a V_O–2F complex near the a-Al2O3/β-Ga2O3(-201) interface (1.1 Å from interface 1 on the β-Ga2O3 side) was studied in r²SCAN (remark: one site in one model; not checked against measurements), where its binding energy (positive if bound) relative to 2 separate atoms of interstitial F 4.5 Å into the β-Ga2O3 (Fermi level at mid-gap of β-Ga2O3) equals 5.54 eV and its binding energy (positive if bound) relative to 2 separate atoms of interstitial F 4.5 Å into the β-Ga2O3 (Fermi level at the CBM of β-Ga2O3) equals 2.52 eV.